HfMoTc₂ (space group Fm-3m, no. 225); r²SCAN; net magnetization: 0.00 Bohr magnetons per atom
CaCo₂ (space group Fd-3m, no. 227); r²SCAN; net magnetization: 0.94 Bohr magnetons per atom
LiSc₂MgZn₂Ga₄Al₁₄ (space group P4mm, no. 99); r²SCAN; net magnetization: 0.00 Bohr magnetons per atom
Y₂WO₆ (space group Pbcn, no. 60); HSE06; net magnetization: 0.00 Bohr magnetons per atom
Tl2ZrSe3 (space group P21/m); r²SCAN; net magnetization: 0.00 Bohr magnetons per atom
Bi₆TeO₁₂ (space group C2/m, no. 12); r²SCAN; net magnetization: 0.00 Bohr magnetons per atom
Ga₂GeO₅ (space group P-1, no. 2); r²SCAN; net magnetization: 0.00 Bohr magnetons per atom
CaBi₄Nb₂O₁₁Te (space group Pmc2₁, no. 26); r2SCANh; net magnetization: 0.00 Bohr magnetons per atom
Mn₂V₃F₁₀ (space group C2/m, no. 12); r2SCAN+U; net magnetization: 0.07 Bohr magnetons per atom
LaDyTi2O5S2 (space group I4mm); r²SCAN (remark: 4f moments left out); net magnetization: 0.00 Bohr magnetons per atom
Sr₂HfTaO₆ (space group P2₁/c, no. 14); r2SCAN+rVV10; net magnetization: 0.00 Bohr magnetons per atom
La₂ZnSiO₆ (space group P-1, no. 2); PBEsol; net magnetization: 0.00 Bohr magnetons per atom
Sc₄SbSeBr₄ (space group P2/m, no. 10); r²SCAN; net magnetization: 0.00 Bohr magnetons per atom
LiCaCuGeS₄ (space group Pc, no. 7); r²SCAN; net magnetization: 0.00 Bohr magnetons per atom
Sc₃TiTa₂ (space group P4mm, no. 99); r²SCAN; net magnetization: 0.00 Bohr magnetons per atom
Ti₇MoN₈ (space group Fm-3m, no. 225); r²SCAN; net magnetization: 0.00 Bohr magnetons per atom